Simulation summary

## cubic Cu$_{2}$W$_{2}$O$_{6}$Se (Fd$\bar{3}$m, #227)
DFT (r2SCAN) results
volume: 13 Å³ per atom

## tetragonal Nb$_{2}$Zn$_{5}$Ga (I4/mmm, #139)
DFT (r2SCAN) results
resistivity at 300 K: 10 μΩ cm

## tetragonal Sr$_{3}$PbSe$_{4}$ (I4/mmm, #139)
r2SCAN+rVV10 results
remark: or more
hole mass in the heaviest direction: 50 mₑ

## Fe3Sn2Sb (P6/mmm)
DFT (r2SCAN) results
density: 7.84 g/cm³
energy above competing phases: 78 meV/atom
cohesive energy: 3.77 eV/atom
states at Fermi level: 0.44 per eV per atom

## hexagonal Cs$_{2}$Li(OH)$_{3}$ (P$\bar{6}$2m, #189)
DFT (r2SCAN) results
net magnetic moment: 0.0 μB per atom

## chalcopyrite InGaP2 (I-42d)
DFT (r2SCAN) results
electronic permittivity: 9.56

## orthorhombic bismuth oxysulfide (Pnnm, #58)
r2SCAN+D4 results
density-of-states mass of the electrons: 0.23 mₑ
electrons' least distance to the next band, among the states near their edge: 0.61 eV
electron mass in the lightest direction: 0.18 mₑ
electron mass in the heaviest direction: 0.38 mₑ
electrons' distance to the next band at their edge: 0.74 eV
density-of-states mass of the holes: 2.91 mₑ

## orthorhombic Sn$_{4}$OSe$_{3}$ (Pmn2$_{1}$, #31)
r2SCAN+rVV10 results
formation energy: -0.6 eV per atom

## ScZrN2 (R-3m)
PBEsol, Reuss's bound at 300 K results
Reuss bulk modulus at 300 K by PBEsol: 230.8 GPa

## monoclinic Pd$_{4}$AuBi$_{2}$ (C2/m, #12)
r2SCAN+rVV10 results
highest plasma frequency of any direction: 4.87 eV
difference between the highest and the lowest plasma frequency: 1.46 eV

## barium platinum oxide (BaPtO2) (Cmcm, no. 63)
DFT (r2SCAN) results
volume: 19 Å³ per atom

## cubic ordered BaHf$_{0.5}$Ti$_{0.5}$O$_{3}$ (Fm$\bar{3}$m, #225)
r2SCAN with independent particles and HSE06's gap, at long wavelengths results
long-wave birefringence by independent particles: 0.000
long-wave refractive index by independent particles: 2.14